In2 Sn7(10-11) surface (P-31m, no. 162), 8.5 Å film by DFT-HSE06 → D(E) averaged from about 0.2 eV below to about 0.2 eV above E$_{F}$ 0.451 states/eV per atom
Ba2 Ga1 Ir1 N1 (P4/mmm, no. 123), Ru incorporated on the Ir sublattice, 1 in 6 by DFT-PBEsol → D(E) averaged from about 0.4 eV below to about 0.4 eV above E$_{F}$ 0.577 states/eV per atom
LuAlSi (Cmcm), neutral Lu-on-Al antisite, 36-atom cell by DFT-r2SCAN → mean outward NN displacement Δr around the defect 0.058 Å, maximum atomic displacement in the host lattice 0.070 Å
Au1 S2 Sc4 Se1 (P2/m, no. 10), neutral Se-site vacancy, 32-atom cell by DFT-PBEsol → D(E) averaged from about 0.4 eV below to about 0.4 eV above E$_{F}$ 0.602 states/eV per atom
Ca1 Cd1 Mg2 Se1 Te3 (Immm, no. 71) by PET-MAD-S 1.6 (machine-learned potential) → Θ$_{D}$ (elastic) 259.1 K
Co1 Fe1 Pt1(100) surface (Imm2, no. 44), 5.3 Å film by DFT-PBEsol → mean nearest-neighbour distance 2.440 Å, vertical distance between the film's topmost and bottommost nuclei 3.813 Å, shortest nearest-neighbor distance 2.398 Å
Ga1 In1 Te3 (P2$_{1}$/c, no. 14) by DFT-HSE06 → computed smallest valence-to-conduction band gap at the same k-point 1.381 eV
Ag2 Nb3(110) surface (I4/mmm, no. 139), 9.5 Å film by DFT-HSE06 → computed VBM–CBM gap 0.00 eV